Calculated properties

Al$_{2}$Ru$_{3}$Si (Cmmm) by SevenNet-l3i5 (machine-learned potential) => lowest optical phonon at the zone centre (negative if imaginary) 88.46 cm⁻¹
Fr2MoCuI6 (Fm-3m) by HSE (remark: not the ground state) => lowest optical phonon at the zone centre (negative if imaginary) -45.37 cm⁻¹
aluminum nitride (AlN) (R3m), +1.6% uniaxial strain along [0001] by GGA-PBEsol => lowest optical phonon at the zone centre (negative if imaginary) 134.7 cm⁻¹, mean lattice thermal conductivity at 300 K 196.3 W/(m K), lattice thermal conductivity across the c axis at 300 K 218.8 W/(m K), mean lattice thermal conductivity at 300 K with a single isotope of each element 196.5 W/(m K); vs measured: unstrained AlN (P63mc): thermal conductivity 260 W/(m K) (substrate ceramic); unstrained AlN (wurtzite, P63mc): thermal conductivity 180 W/(m K) (ceramic)
CdCuHf (P4/nmm) by HSE => lowest optical phonon at the zone centre (negative if imaginary) 50.77 cm⁻¹
Hf2Ir2BiSb (P-4m2) by HSE => lowest optical phonon at the zone centre (negative if imaginary) 97.56 cm⁻¹
Ga5Al2P3Sb4 (R3m) by r²SCAN => lowest optical phonon at the zone centre (negative if imaginary) 31.35 cm⁻¹
GaAgZr$_{4}$ (I422) by HSE => lowest optical phonon at the zone centre (negative if imaginary) 105.5 cm⁻¹
AuBa$_{2}$ (P$\bar{3}$m1), +1.5% shear strain between [11-20] and [0001] by vdW-DF2 => lowest optical phonon at the zone centre (negative if imaginary) 56.27 cm⁻¹
CuMg$_{4}$Si (I422) by HSE => lowest optical phonon at the zone centre (negative if imaginary) 127.4 cm⁻¹
ordered In$_{1.5}$Ga$_{0.5}$S$_{3}$ (R3) by MACE-MPA-0 (machine-learned potential) => lowest optical phonon at the zone centre (negative if imaginary) 57.57 cm⁻¹
Re$_{2}$VNb (Fm$\bar{3}$m) by HSE => lowest optical phonon at the zone centre (negative if imaginary) 182.3 cm⁻¹
TiIn$_{2}$MgO$_{6}$ (R3) by MACE-MPA-0 (machine-learned potential) => lowest optical phonon at the zone centre (negative if imaginary) 123.4 cm⁻¹
CdSrBaAs$_{2}$ (Cmc2$_{1}$) by GGA-PBEsol => lowest optical phonon at the zone centre (negative if imaginary) 61.38 cm⁻¹
rhombohedral antimony telluride, +1.2% shear strain between [11-20] and [0001] by r²SCAN+D3(BJ) => lowest optical phonon at the zone centre (negative if imaginary) 46.97 cm⁻¹
Zn$_{2}$CsBO$_{3}$Cl$_{2}$ (R32) by SevenNet-0 (machine-learned potential) => lowest optical phonon at the zone centre (negative if imaginary) 32.16 cm⁻¹
Ti$_{3}$NbSb$_{2}$P$_{2}$ (P3m1), +3% uniaxial strain along [0001], other dimensions held by GGA-PBEsol => lowest optical phonon at the zone centre (negative if imaginary) 92.81 cm⁻¹
MgZn5S4Se2 (P3m1) by GGA-PBEsol => lowest optical phonon at the zone centre (negative if imaginary) 33.99 cm⁻¹, mean electronic relative permittivity 6.096, long-wavelength refractive index (mean over directions) 2.469, birefringence (extraordinary less ordinary index) -0.008
Sr$_{2}$CN$_{2}$F$_{2}$ (P$\bar{3}$m1), -0.5% uniaxial strain along [1-100] by GGA-PBEsol => lowest optical phonon at the zone centre (negative if imaginary) 70.44 cm⁻¹
NbAuAl2 (P4/mmm), +1% biaxial strain in the (100) plane by PET-OMat-S (machine-learned potential) => lowest optical phonon at the zone centre (negative if imaginary) 92.11 cm⁻¹
Hf$_{3}$S$_{5}$Se (R3) by r²SCAN+D3(BJ) => lowest optical phonon at the zone centre (negative if imaginary) 57.55 cm⁻¹
AgCu$_{3}$ (I4/mmm) by r²SCAN => lowest optical phonon at the zone centre (negative if imaginary) 120.2 cm⁻¹, resistivity from phonons at 300 K (in the basal plane) 2.184 μΩ cm, resistivity from phonons at 300 K (along c) 2.087 μΩ cm, electron-phonon coupling constant λ 0.153, electrons' mean free path at 300 K 35.39 nm
AgCaCl$_{3}$ (P$\bar{3}$1m) by r²SCAN => lowest optical phonon at the zone centre (negative if imaginary) 22.06 cm⁻¹, mean electronic relative permittivity 3.084, long-wavelength refractive index (mean over directions) 1.756, birefringence (extraordinary less ordinary index) -0.065
NbRb$_{3}$SeTe$_{3}$ (R3m), -1.2% biaxial strain in the (0001) plane by GGA-PBEsol => lowest optical phonon at the zone centre (negative if imaginary) 37.93 cm⁻¹
Ni$_{2}$ScLa (Amm2) by GGA-PBEsol => lowest optical phonon at the zone centre (negative if imaginary) 92.77 cm⁻¹